Compound & Symmetry & Case & Functional & Result \\
\hline
HfMnP & Pnma & transition: Curie & PBE disordered spins, mean field & mean-field Curie temperature from disordered spins 975 K \\
Ca2MgC6 & Cmce & - & r²SCAN & density 2.21 g/cm³; cohesive energy 5.71 eV/atom \\
ZnF2 & P3121 & - & GGA-PBE & net moment 0.00 μB/atom \\
Cs2Cd3Te4 & Ibam & - & r²SCAN & energy of formation -0.89 eV/atom \\
Y2Ir2Sn & P4/mbm & - & r²SCAN & density 10.56 g/cm³; energy above competing phases 133 meV/atom; cohesive energy 5.91 eV/atom; states at Fermi level 0.59 per eV per atom \\
CaLa2Pt3Bi4 & I-42d & - & r²SCAN & energy of formation -0.92 eV/atom \\
Na3BS3 & P-1 & - & GGA-PBE & energy of formation -0.95 eV/atom \\
VMn2Zn & Fm-3m & - & r²SCAN & shear modulus 56 GPa; Young's modulus 141 GPa \\